Computed values

scalar-relativistic r²SCAN run on system of two uncharged S atoms in free space, lowest electronic state found, classical scattering by the repulsive part of the potential, S striking S at rest, by laboratory energy (remark: not checked against measurements) finished: nuclear stopping power per unit atomic number density at 200 eV = 318 eV Å², nuclear stopping power per unit atomic number density at 600 eV = 528 eV Å², nuclear stopping power per unit atomic number density at 2000 eV = 773 eV Å², nuclear stopping power per unit atomic number density at 6000 eV = 982 eV Å²